Computed values

Pr₂OS₂ (P2₁/c) | G0W0 from r²SCAN (remark: 4f levels left out) | theoretical minimum direct G0W0 band gap without excitonic effects 3.95 eV